Computed values

r2SCAN+rVV10 predicts that InSmS₃ (R3c) (remark: 4f moments left out) has a net moment of 0.00 μB/atom.